DFT results

We ran r²SCAN on ZnSnP2 (P-4m2) (-2% biaxial strain in the (001) plane) and found that its energy relative to the unstrained cell is 7.053 meV/atom and its mean in-plane stress, positive in tension is -2.498 GPa.
When orthorhombic Rb4Li2BiSb (Amm2, orthorhombic) (+3% uniaxial strain along [001]) is calculated with PBEsol, the energy relative to the unstrained cell is 1.780 meV/atom and the uniaxial stress, positive in tension is 0.484 GPa.
When KZn2BO3Cl2 (R32) (-0.75% biaxial strain in the (0001) plane) is calculated with PBEsol, the energy relative to the unstrained cell is 0.769 meV/atom and the mean in-plane stress, positive in tension is -0.802 GPa.
When monoclinic Sb4O2S2TeSe (Cm, monoclinic) (-1% uniaxial strain along [010]) is calculated with rVV10, the energy relative to the unstrained cell is 0.623 meV/atom and the uniaxial stress, positive in tension is -0.798 GPa.